Compound & Space group & Method & Lattice thermal conductivity at 300 K by Slack's formula [W/(m K)] \\
\hline
KCa$_2$La$_2$Fe$_2$TiSbO$_{12}$ & P$\bar{1}$, no. 2 & Slack's formula on r2SCAN's elastic constants & 3.4 \\
In$_4$AlN$_5$ & Cm, no. 8 & Slack's formula on r2SCAN's elastic constants & 3.5 \\